* Ir2RhS8 (P-1): DFT-LDA (remark: doubtful: it includes the strain energy of another functional's geometry) mixing enthalpy with respect to R3̄ Ir₃S₈ and R3̄ Rh₃S₈ 0.322 meV atom⁻¹